Relaxed structures from a DFT study of these cases:
- MoCl5 adsorbed on a full inhibitor layer of octylphosphonic acid (bound by OctPO3H2 → PC8H18O3* + ½ H2; 5.0 per nm²) on bare TiN(100)
- the reaction MoCl5 → MoCl4* + Cl* at a full inhibitor layer of octylphosphonic acid (bound by OctPO3H2 → PC8H18O3* + ½ H2; 5.0 per nm²) on bare TiN(100)
- the reaction [C8H17O3P]H* + MoCl5 → [C8H17O3P]MoCl4* + HCl at a full inhibitor layer of octylphosphonic acid (bound by OctPO3H2 → PC8H18O3* + ½ H2; 5.0 per nm²) on bare TiN(100)
- MoCl5 adsorbed on a full inhibitor layer of octylphosphonic acid (bound by OctPO3H2 → PC8H18O3* + ½ H2; 5.0 per nm²), less one molecule per cell, on bare TiN(100)
- the reaction MoCl5 → MoCl4* + Cl* at a full inhibitor layer of octylphosphonic acid (bound by OctPO3H2 → PC8H18O3* + ½ H2; 5.0 per nm²), less one molecule per cell, on bare TiN(100)
- the reaction [C8H17O3P]H* + MoCl5 → [C8H17O3P]MoCl4* + HCl at a full inhibitor layer of octylphosphonic acid (bound by OctPO3H2 → PC8H18O3* + ½ H2; 5.0 per nm²), less one molecule per cell, on bare TiN(100)

They can include metastable forms and reference structures, such as a clean host or a free molecule. Learned potentials proposed many of the starting structures, and made any amorphous part.

A slab (C64H144N80O24P8Ti80), relaxed in r2SCAN+rVV10 with the first 80 atoms held:
400
Lattice="13.3585 0 0 0 13.3585 0 0 0 32.5" pbc="T T F"
N 0 0 6
N 6.679 0 6
Ti 4.676 0.668 6
Ti 11.355 0.668 6
N 2.672 1.336 6
N 9.351 1.336 6
Ti 0.668 2.004 6
Ti 7.347 2.004 6
N 5.343 2.672 6
N 12.023 2.672 6
Ti 3.34 3.34 6
Ti 10.019 3.34 6
N 1.336 4.008 6
N 8.015 4.008 6
Ti 6.011 4.676 6
Ti 12.691 4.676 6
N 4.008 5.343 6
N 10.687 5.343 6
Ti 2.004 6.011 6
Ti 8.683 6.011 6
N 0 6.679 6
N 6.679 6.679 6
Ti 4.676 7.347 6
Ti 11.355 7.347 6
N 2.672 8.015 6
N 9.351 8.015 6
Ti 0.668 8.683 6
Ti 7.347 8.683 6
N 5.343 9.351 6
N 12.023 9.351 6
Ti 3.34 10.019 6
Ti 10.019 10.019 6
N 1.336 10.687 6
N 8.015 10.687 6
Ti 6.011 11.355 6
Ti 12.691 11.355 6
N 4.008 12.023 6
N 10.687 12.023 6
Ti 2.004 12.691 6
Ti 8.683 12.691 6
Ti 0 0 8.112
Ti 6.679 0 8.112
N 4.676 0.668 8.112
N 11.355 0.668 8.112
Ti 2.672 1.336 8.112
Ti 9.351 1.336 8.112
N 0.668 2.004 8.112
N 7.347 2.004 8.112
Ti 5.343 2.672 8.112
Ti 12.023 2.672 8.112
N 3.34 3.34 8.112
N 10.019 3.34 8.112
Ti 1.336 4.008 8.112
Ti 8.015 4.008 8.112
N 6.011 4.676 8.112
N 12.691 4.676 8.112
Ti 4.008 5.343 8.112
Ti 10.687 5.343 8.112
N 2.004 6.011 8.112
N 8.683 6.011 8.112
Ti 0 6.679 8.112
Ti 6.679 6.679 8.112
N 4.676 7.347 8.112
N 11.355 7.347 8.112
Ti 2.672 8.015 8.112
Ti 9.351 8.015 8.112
N 0.668 8.683 8.112
N 7.347 8.683 8.112
Ti 5.343 9.351 8.112
Ti 12.023 9.351 8.112
N 3.34 10.019 8.112
N 10.019 10.019 8.112
Ti 1.336 10.687 8.112
Ti 8.015 10.687 8.112
N 6.011 11.355 8.112
N 12.691 11.355 8.112
Ti 4.008 12.023 8.112
Ti 10.687 12.023 8.112
N 2.004 12.691 8.112
N 8.683 12.691 8.112
N 13.357 0 10.238
Ti 4.698 0.672 10.227
Ti 11.332 0.667 10.223
N 2.671 1.336 10.236
Ti 0.651 2.03 10.22
Ti 7.362 2.007 10.227
N 5.348 2.67 10.249
Ti 10.033 3.34 10.229
Ti 3.344 3.355 10.22
N 8.019 4.006 10.244
Ti 6 4.662 10.225
Ti 12.684 4.67 10.229
Ti 1.989 6.005 10.24
Ti 8.7 5.989 10.213
N 6.679 6.68 10.237
Ti 4.652 7.348 10.221
Ti 11.379 7.35 10.23
N 9.352 8.016 10.236
Ti 0.682 8.686 10.231
Ti 7.331 8.71 10.218
Ti 3.35 10.018 10.229
Ti 10.025 10.035 10.22
N 1.338 10.684 10.25
Ti 12.679 11.34 10.23
Ti 6.004 11.35 10.226
Ti 2.017 12.667 10.214
Ti 8.669 12.684 10.239
N 6.681 0 10.262
N 9.348 1.334 10.263
N 12.02 2.668 10.265
N 1.333 4.01 10.26
N 4.001 5.347 10.255
N 10.693 5.346 10.257
N 0.003 6.678 10.264
N 2.668 8.013 10.265
N 5.34 9.348 10.262
N 12.027 9.349 10.252
N 8.013 10.69 10.258
N 4.012 12.025 10.253
N 10.681 12.026 10.259
Ti 0 -0.001 12.218
Ti 2.674 1.335 12.216
Ti 6.679 6.677 12.217
Ti 9.351 8.014 12.214
N 11.366 0.643 12.291
N 4.664 0.695 12.307
N 0.672 1.984 12.345
N 7.355 1.997 12.297
Ti 5.363 2.697 12.337
N 3.347 3.318 12.294
N 10.019 3.356 12.302
Ti 8.039 4.028 12.336
N 6.008 4.7 12.306
N 12.695 4.657 12.3
N 1.989 6.019 12.328
N 8.68 6.03 12.33
N 4.69 7.323 12.289
N 11.344 7.373 12.313
N 0.677 8.674 12.303
N 7.352 8.665 12.34
Ti 12.039 9.37 12.345
N 3.337 10.034 12.303
N 10.025 9.998 12.295
Ti 1.35 10.704 12.348
N 6.014 11.339 12.294
N 12.685 11.379 12.318
N 1.997 12.708 12.33
N 8.667 12.699 12.327
Ti 6.672 0.006 12.371
Ti 9.346 1.331 12.398
Ti 12.03 2.664 12.415
Ti 1.319 3.98 12.388
Ti 3.975 5.335 12.35
Ti 10.682 5.35 12.382
Ti -0.001 6.683 12.374
Ti 2.673 8.013 12.403
Ti 5.357 9.346 12.409
Ti 7.998 10.664 12.385
Ti 3.996 12.024 12.371
Ti 10.658 12.013 12.359
O 9.557 1.394 14.377
O 11.864 2.496 14.416
O 5.613 2.887 14.428
O 1.502 3.972 14.399
O 7.939 3.987 14.388
O 10.834 5.459 14.379
O 2.913 8.067 14.387
O 5.205 9.199 14.403
O 12.278 9.524 14.432
O 1.236 10.646 14.411
O 8.167 10.663 14.387
O 4.131 12.134 14.36
O 3.731 5.195 14.469
O 13.127 6.6 14.47
O 10.41 11.863 14.489
O 6.421 13.297 14.463
H 4.87 1.76 15.124
P 6.636 3.777 15.148
H 5.049 5.232 15.074
H 11.728 11.833 15.148
P 10.631 2.082 15.212
P 11.819 6.258 15.211
H 11.569 8.388 15.181
P 3.983 8.774 15.212
P 13.31 10.378 15.186
P 5.089 12.979 15.173
H 9.349 3.783 15.315
P 2.491 4.735 15.259
H 1.084 6.35 15.338
H 2.667 10.452 15.316
P 9.155 11.411 15.261
H 7.748 13.029 15.342
O 6.011 5.184 15.43
O 4.388 0.981 15.548
O 12.663 11.754 15.56
O 11.148 7.609 15.667
O 9.969 3.317 15.93
O 1.794 5.964 15.935
O 3.309 10.005 15.923
O 8.453 12.639 15.939
H 11.649 0.216 16.209
H 5.172 7.015 16.233
H 3.55 2.893 16.312
H 10.113 9.505 16.275
H 12.806 4.523 16.411
H 0.99 8.7 16.422
H 7.694 2.219 16.531
H 6.066 11.32 16.482
C 11.113 1.077 16.602
C 4.527 7.808 16.612
C 7.021 3.059 16.733
C 2.943 3.725 16.669
C 12.16 5.354 16.72
C 0.34 9.535 16.712
C 9.559 10.365 16.656
C 5.412 12.163 16.728
H 1.997 3.281 17
H 11.211 4.897 17.009
H 3.64 7.336 17.044
H 8.585 9.969 16.973
H 10.187 0.706 17.052
H 12.765 9.094 17.077
H 4.467 11.728 17.061
H 12.883 2.18 17.153
H 6.101 2.644 17.152
H 8.416 4.658 17.19
H 6.111 9.159 17.179
H 6.834 0.299 17.377
H 1.831 10.945 17.429
H 4.544 4.929 17.487
H 11.249 11.39 17.544
C 11.984 1.783 17.638
H 0.261 6.725 17.567
C 7.666 4.051 17.704
C 5.28 8.629 17.659
C 3.621 4.45 17.831
C 0.996 10.361 17.82
C 6.03 13.054 17.801
C 12.767 6.126 17.892
C 10.277 10.991 17.851
H 11.451 2.64 18.061
H 6.904 4.75 18.061
H 4.618 9.398 18.071
H 5.273 0.396 18.171
H 2.97 5.254 18.19
H 0.271 11.076 18.22
H 9.699 11.84 18.233
H 12.022 6.823 18.292
H 12.919 13.329 18.297
H 6.575 7.074 18.393
H 9.028 2.597 18.487
H 2.151 8.678 18.464
H 10.969 9.074 18.539
H 7.26 11.468 18.546
H 4.58 2.688 18.624
H 0.562 4.441 18.553
C 12.387 0.819 18.746
C 5.825 7.769 18.792
C 8.319 3.338 18.876
C 1.494 9.432 18.92
C 3.95 3.51 18.986
C 13.23 5.173 18.991
C 10.477 9.961 18.959
C 6.604 12.246 18.955
H 11.483 0.398 19.209
H 5.018 7.146 19.201
H 0.76 1.942 19.35
H 9.81 4.839 19.264
H 0.642 8.875 19.333
H 9.496 9.613 19.312
H 8.224 0.223 19.381
H 7.559 2.775 19.432
H 3.028 3.037 19.35
H 12.374 4.592 19.358
H 7.183 9.286 19.489
H 5.8 11.718 19.485
H 5.542 4.739 19.741
H 3.102 10.667 19.653
C 13.259 1.448 19.821
C 9.043 4.283 19.821
H 1.432 6.419 19.797
H 12.279 10.789 19.798
C 6.435 8.603 19.911
C 7.404 13.099 19.928
C 4.655 4.223 20.13
C 2.241 10.115 20.055
C 11.29 10.466 20.143
H 8.337 5.035 20.196
C 0.56 5.86 20.164
H 6.777 0.555 20.311
H 12.702 2.241 20.336
H 5.656 9.246 20.342
H 1.005 13.036 20.305
H 4.001 5.011 20.527
H 1.593 10.863 20.528
H 10.414 2.832 20.628
H 13.245 6.609 20.602
H 7.931 7.224 20.609
H 3.384 8.386 20.633
H 10.816 11.36 20.569
H 8.5 11.426 20.701
C 0.403 0.429 20.832
H 1.645 4.115 20.8
H 11.844 8.487 20.762
H 5.705 2.494 20.859
C 9.687 3.567 21
C 7.077 7.778 21.018
C 2.711 9.116 21.105
C 7.974 12.306 21.093
C 0.999 4.882 21.247
C 11.456 9.406 21.223
H 9.774 0.095 21.347
C 5.084 3.304 21.264
H 12.909 13.242 21.261
H 6.364 7.021 21.371
H 2.04 1.641 21.52
H 8.92 2.986 21.531
H 11.118 5.114 21.453
H 1.847 8.537 21.458
H 0.121 4.344 21.625
H 10.472 9.14 21.63
H 4.203 2.817 21.701
H 7.154 11.914 21.709
H 8.237 9.393 21.842
H 6.76 4.486 21.901
C 1.232 1.037 21.954
C 10.362 4.514 21.979
H 2.628 6.046 22.048
H 0.01 10.065 21.957
H 4.255 10.356 21.968
C 8.93 13.109 21.962
C 7.541 8.623 22.197
H 8.432 0.662 22.319
C 5.863 4.037 22.348
H 9.617 5.23 22.35
C 3.403 9.748 22.303
H 2.464 12.677 22.29
C 1.73 5.531 22.414
C 12.38 9.815 22.362
H 0.614 1.736 22.533
H 6.683 9.168 22.611
H 5.262 4.877 22.723
H 11.777 3.117 22.803
H 2.711 10.446 22.792
H 12.008 10.733 22.834
H 9.876 11.374 22.792
H 1.1 6.316 22.853
H 9.097 7.32 22.892
H 12.898 7.815 22.926
H 4.617 8.059 22.855
C 1.834 13.35 22.882
H 6.831 2.288 23.131
H 2.772 3.77 23.07
C 11.009 3.811 23.165
C 9.461 12.322 23.152
C 8.206 7.812 23.3
C 3.879 8.723 23.325
H 1.031 12.728 23.297
H 11.374 13.331 23.305
C 12.527 8.724 23.414
C 6.277 3.153 23.516
C 2.122 4.539 23.502
H 3.49 1.183 23.609
H 7.531 7.006 23.614
H 3.037 8.082 23.606
H 10.257 3.19 23.666
H 12.379 5.41 23.683
H 1.224 4.014 23.846
H 11.538 8.467 23.811
H 8.626 12.052 23.808
C 10.52 13.08 23.941
C 2.658 0.598 24.01
H 5.381 2.75 24.001
H 8.031 4.299 24.07
C 11.616 4.789 24.161
H 1.094 9.362 24.178
H 9.286 9.455 24.215
H 10.119 0.659 24.334
H 5.304 10.022 24.322
H 3.729 5.711 24.37
C 7.128 3.897 24.537
C 8.598 8.657 24.505
H 2.05 1.267 24.624
H 10.851 5.463 24.558
C 0.098 9.113 24.554
C 4.47 9.362 24.573
C 2.818 5.195 24.686
H 3.077 13.188 24.663
H 10.893 12.496 24.785
H 12.082 4.277 25.005
H 6.577 4.739 24.963
H 7.72 9.128 24.954
H 3.719 9.966 25.09
H 13.077 9.99 25.085
H 2.17 5.939 25.158
H 9.088 8.059 25.277
H 0.208 8.306 25.281
H 4.837 8.612 25.277
H 7.436 3.249 25.359
H 3.097 4.463 25.446

A slab (C64H144N80O24P8Ti80), relaxed in r2SCAN+rVV10 with the first 80 atoms held:
400
Lattice="13.3585 0 0 0 13.3585 0 0 0 32.5" pbc="T T F"
N 0 0 6
N 6.679 0 6
Ti 4.676 0.668 6
Ti 11.355 0.668 6
N 2.672 1.336 6
N 9.351 1.336 6
Ti 0.668 2.004 6
Ti 7.347 2.004 6
N 5.343 2.672 6
N 12.023 2.672 6
Ti 3.34 3.34 6
Ti 10.019 3.34 6
N 1.336 4.008 6
N 8.015 4.008 6
Ti 6.011 4.676 6
Ti 12.691 4.676 6
N 4.008 5.343 6
N 10.687 5.343 6
Ti 2.004 6.011 6
Ti 8.683 6.011 6
N 0 6.679 6
N 6.679 6.679 6
Ti 4.676 7.347 6
Ti 11.355 7.347 6
N 2.672 8.015 6
N 9.351 8.015 6
Ti 0.668 8.683 6
Ti 7.347 8.683 6
N 5.343 9.351 6
N 12.023 9.351 6
Ti 3.34 10.019 6
Ti 10.019 10.019 6
N 1.336 10.687 6
N 8.015 10.687 6
Ti 6.011 11.355 6
Ti 12.691 11.355 6
N 4.008 12.023 6
N 10.687 12.023 6
Ti 2.004 12.691 6
Ti 8.683 12.691 6
Ti 0 0 8.112
Ti 6.679 0 8.112
N 4.676 0.668 8.112
N 11.355 0.668 8.112
Ti 2.672 1.336 8.112
Ti 9.351 1.336 8.112
N 0.668 2.004 8.112
N 7.347 2.004 8.112
Ti 5.343 2.672 8.112
Ti 12.023 2.672 8.112
N 3.34 3.34 8.112
N 10.019 3.34 8.112
Ti 1.336 4.008 8.112
Ti 8.015 4.008 8.112
N 6.011 4.676 8.112
N 12.691 4.676 8.112
Ti 4.008 5.343 8.112
Ti 10.687 5.343 8.112
N 2.004 6.011 8.112
N 8.683 6.011 8.112
Ti 0 6.679 8.112
Ti 6.679 6.679 8.112
N 4.676 7.347 8.112
N 11.355 7.347 8.112
Ti 2.672 8.015 8.112
Ti 9.351 8.015 8.112
N 0.668 8.683 8.112
N 7.347 8.683 8.112
Ti 5.343 9.351 8.112
Ti 12.023 9.351 8.112
N 3.34 10.019 8.112
N 10.019 10.019 8.112
Ti 1.336 10.687 8.112
Ti 8.015 10.687 8.112
N 6.011 11.355 8.112
N 12.691 11.355 8.112
Ti 4.008 12.023 8.112
Ti 10.687 12.023 8.112
N 2.004 12.691 8.112
N 8.683 12.691 8.112
N 13.357 0.001 10.238
Ti 4.698 0.67 10.231
Ti 11.332 0.67 10.223
N 2.671 1.335 10.236
Ti 0.65 2.029 10.218
Ti 7.362 2.008 10.23
N 5.347 2.668 10.25
Ti 10.028 3.339 10.231
Ti 3.345 3.354 10.216
Ti 5.999 4.66 10.23
Ti 12.681 4.671 10.228
Ti 1.989 6.009 10.242
Ti 8.697 5.987 10.216
N 6.678 6.679 10.237
Ti 4.65 7.348 10.221
Ti 11.379 7.352 10.228
N 9.352 8.015 10.237
Ti 0.685 8.688 10.231
Ti 7.333 8.709 10.218
Ti 3.351 10.016 10.23
Ti 10.024 10.034 10.221
N 1.34 10.684 10.249
Ti 6.006 11.348 10.227
Ti 12.682 11.341 10.223
Ti 2.018 12.665 10.215
Ti 8.669 12.686 10.238
N 6.681 -0.001 10.258
N 9.347 1.335 10.265
N 12.018 2.669 10.265
N 1.333 4.011 10.255
N 8.016 4.006 10.253
N 4.001 5.347 10.254
N 10.69 5.346 10.254
N 0.002 6.68 10.265
N 2.668 8.013 10.271
N 5.341 9.347 10.26
N 12.028 9.35 10.252
N 8.014 10.689 10.259
N 4.013 12.024 10.255
N 10.681 12.027 10.253
Ti 2.67 1.333 12.213
Ti 6.681 6.679 12.216
Ti 9.355 8.016 12.218
Ti 0 13.355 12.221
N 11.368 0.646 12.294
N 4.66 0.687 12.323
N 0.67 1.984 12.339
N 7.354 1.995 12.3
Ti 5.354 2.684 12.34
N 3.348 3.317 12.283
N 10.014 3.357 12.306
N 6.003 4.698 12.321
N 12.694 4.66 12.297
Ti 3.982 5.339 12.35
N 1.985 6.022 12.33
N 8.674 6.028 12.333
N 4.686 7.323 12.289
N 11.345 7.376 12.305
N 0.678 8.676 12.304
N 7.354 8.664 12.34
Ti 12.043 9.382 12.345
N 3.342 10.032 12.306
N 10.026 9.999 12.296
N 6.016 11.336 12.296
N 12.687 11.38 12.294
Ti 10.651 12.018 12.347
N 2.002 12.709 12.333
N 8.669 12.701 12.323
Ti 6.676 0.001 12.36
Ti 9.353 1.339 12.405
Ti 12.034 2.666 12.418
Ti 1.317 3.981 12.373
Ti 8.019 4.024 12.353
Ti 10.672 5.343 12.373
Ti 13.352 6.687 12.374
Ti 2.671 8.015 12.424
Ti 5.357 9.342 12.401
Ti 1.365 10.703 12.359
Ti 8 10.661 12.388
Ti 4.002 12.029 12.362
O 9.586 1.41 14.388
O 11.873 2.539 14.421
O 5.586 2.807 14.432
O 1.524 3.926 14.366
O 7.877 3.959 14.428
O 3.729 5.219 14.444
O 10.802 5.466 14.36
O 2.916 8.09 14.422
O 5.231 9.167 14.392
O 12.286 9.611 14.436
O 1.26 10.668 14.362
O 8.179 10.678 14.404
O 4.159 12.084 14.432
O 6.446 13.262 14.436
O 13.089 6.627 14.47
O 10.412 11.884 14.454
H 11.748 11.984 15.032
H 5.035 5.131 15.14
H 11.538 8.49 15.1
P 13.323 10.518 15.126
H 4.886 1.669 15.17
P 10.641 2.132 15.224
P 6.603 3.659 15.209
P 2.499 4.71 15.221
P 11.743 6.338 15.165
P 4.015 8.773 15.227
P 5.173 12.91 15.219
H 9.295 3.794 15.302
H 1.023 6.278 15.331
H 3.417 10.82 15.349
P 9.174 11.445 15.252
O 12.72 11.954 15.341
H 7.81 13.092 15.293
O 11.027 7.703 15.483
O 5.929 5.01 15.621
O 4.479 0.889 15.671
O 9.951 3.368 15.911
O 1.74 5.888 15.919
O 8.5 12.704 15.904
O 3.44 10.043 15.96
H 3.863 3.073 16.217
H 11.847 0.421 16.34
H 4.814 6.801 16.256
H 1.484 2.277 16.439
H 10.205 9.62 16.377
H 5.906 11.037 16.414
H 7.708 2.028 16.501
C 3.07 3.718 16.589
H 12.7 4.724 16.568
C 4.564 7.794 16.623
C 11.135 1.184 16.66
C 6.988 2.816 16.746
H 1.012 9.07 16.652
C 9.598 10.469 16.695
C 5.659 12.06 16.723
C 12.033 5.572 16.754
C 0.282 9.877 16.764
H 10.233 0.673 17.009
H 5.506 8.247 16.952
H 8.639 10.049 17.021
H 6.595 12.526 17.034
H 6.066 2.318 17.069
H 11.077 5.147 17.07
H 12.709 9.431 17.129
C 1.968 2.871 17.22
H 3.519 4.403 17.313
H 2.586 7.415 17.349
H 1.67 11.426 17.333
H 12.634 2.543 17.408
H 0.124 7.027 17.438
H 8.377 4.285 17.521
H 3.686 11.744 17.55
H 11.211 11.652 17.52
H 1.2 3.533 17.635
C 0.784 10.936 17.744
C 11.733 2.044 17.775
C 12.596 6.511 17.817
C 3.549 7.715 17.762
C 10.254 11.233 17.846
H 3.221 1.262 17.864
C 7.517 3.708 17.871
H 0.027 11.718 17.855
C 4.67 12.067 17.885
H 11.028 2.837 18.042
H 11.853 7.285 18.04
H 9.624 12.086 18.121
H 6.745 4.431 18.155
H 3.422 8.714 18.185
C 2.502 1.953 18.313
H 4.562 13.091 18.257
H 4.44 5.865 18.445
H 5.375 10.171 18.632
H 1.68 1.336 18.695
H 12.786 0.45 18.783
H 8.62 2.089 18.751
H 11.094 9.496 18.818
H 0.365 5.012 18.857
C 3.945 6.744 18.875
C 12.068 1.243 19.026
H 1.872 9.555 18.966
C 5.132 11.165 19.029
C 7.93 2.877 19.081
H 4.078 3.185 19.142
C 12.973 5.775 19.094
C 1.109 10.328 19.098
C 10.473 10.363 19.079
H 7.213 11.766 19.196
H 11.163 0.733 19.38
H 3.037 6.369 19.365
H 9.508 9.954 19.411
H 7.049 2.361 19.489
C 3.154 2.694 19.475
H 12.101 5.233 19.481
H 5.802 7.659 19.509
H 0.225 9.805 19.485
H 0.983 7.297 19.75
H 4.299 11.016 19.723
H 2.408 11.935 19.71
H 0.208 2.575 19.817
H 2.49 3.505 19.81
H 9.502 4.169 19.764
C 6.314 11.71 19.824
C 4.844 7.347 19.945
H 12.073 11.553 19.887
C 12.622 2.122 20.142
C 1.598 11.328 20.133
H 6.082 12.741 20.121
C 8.604 3.69 20.179
C 0.168 6.695 20.172
C 11.122 11.127 20.225
H 4.123 0.97 20.327
H 11.934 2.959 20.305
H 4.374 8.263 20.329
H 0.796 12.036 20.377
H 7.942 4.506 20.495
H 12.752 7.41 20.478
H 10.495 11.989 20.487
C 3.472 1.791 20.657
H 5.619 5.501 20.746
H 6.865 9.851 20.747
H 2.548 1.314 21.008
H 9.48 1.918 21
H 1.428 5.205 21.075
C 5.085 6.392 21.103
H 2.848 9.901 21.141
C 6.617 10.871 21.062
H 12.065 9.474 21.232
H 0.129 0.519 21.287
H 8.639 11.563 21.315
C 9.002 2.832 21.377
C 0.678 5.942 21.392
C 2.073 10.635 21.402
C 12.837 1.386 21.457
H 5.104 2.929 21.484
H 4.114 6.029 21.467
C 11.356 10.279 21.468
H 10.418 9.786 21.745
H 5.703 10.784 21.667
H 11.879 0.977 21.805
C 4.136 2.526 21.813
H 10.828 3.876 21.798
H 13.216 5.36 21.832
H 1.245 10.051 21.823
H 7.131 0.134 21.89
H 8.1 2.501 21.908
H 6.844 7.326 21.931
C 7.744 11.422 21.932
H 2.108 7.426 22.008
H 3.528 3.399 22.089
H 3.464 12.145 22.052
H 1.058 2.64 22.215
C 5.845 7.014 22.265
H 12.754 11.673 22.317
C 9.956 3.511 22.354
H 8.954 5.42 22.461
C 1.286 6.848 22.452
C 2.617 11.579 22.463
C 0.086 2.256 22.55
H 5.332 7.933 22.581
C 11.887 11.088 22.647
C 7.408 12.735 22.632
H 4.881 0.74 22.73
H 12.813 3.138 22.709
H 8.014 10.679 22.692
H 1.852 12.325 22.712
H 0.539 7.586 22.773
H 9.429 0.125 22.863
H 11.126 11.818 22.948
C 4.341 1.642 23.034
H 10.339 2.765 23.062
C 9.371 4.673 23.146
H 6.487 5.159 23.127
H 2.526 5.336 23.342
H 6.522 12.583 23.26
H 3.364 1.299 23.395
H 11.227 5.76 23.438
C 5.977 6.073 23.453
H 3.837 10.133 23.482
C 8.554 13.267 23.481
H 13.112 9.584 23.577
H 0.898 0.646 23.72
C 1.799 6.09 23.669
H 10.803 8.657 23.72
C 3.049 10.855 23.732
H 6.089 2.647 23.829
H 8.535 4.313 23.758
H 4.977 5.762 23.776
C 0.262 1.526 23.875
C 12.285 10.247 23.857
H 8.278 0.832 23.996
C 10.418 5.331 24.037
H 0.97 5.532 24.12
H 2.206 10.262 24.106
H 12.649 1.14 24.206
C 5.095 2.333 24.161
H 8.856 12.538 24.238
H 7.722 7.024 24.314
H 3.274 7.558 24.277
C 11.144 9.414 24.43
H 4.567 3.23 24.497
H 4.404 12.373 24.487
H 1.835 2.804 24.647
H 9.991 6.132 24.643
C 6.725 6.697 24.622
H 12.68 10.91 24.635
H 10.866 4.601 24.717
C 2.435 7.004 24.707
H 10.285 10.045 24.678
C 3.538 11.797 24.823
H 5.222 1.676 25.024
C 0.864 2.41 24.959
H 6.193 7.574 25
H 1.714 7.737 25.075
H 2.759 12.513 25.099
H 0.217 3.266 25.166
H 11.45 8.893 25.339
H 6.846 5.995 25.449
H 2.811 6.443 25.565
H 3.827 11.253 25.725
H 1.008 1.866 25.894
